Computed values

## K5Cl4I in R-3m
vdW-DF-cx results
average volume per atom: 33.7 A^3/atom